ZrN [Fm-3m], Ir on N's site, rich limits set by the pure elements or spontaneous vacancies, ignoring other compounds
functional: optB86b-vdW on r2SCAN geometries
remark: not checked against measurements
defect formation energy of dissolved Ir, Zr-rich chemical potentials, bulk Ir reference: 2.88 eV
defect formation energy of dissolved Ir, N-rich chemical potentials, bulk Ir reference: 5.70 eV

AuAl2 [Fm-3m, no. 225], point defect Mn_Au
functional: PBEsol on r2SCAN geometries
remark: not checked against measurements
Mn impurity formation energy, referenced to bulk Mn and bulk Au: 2.18 eV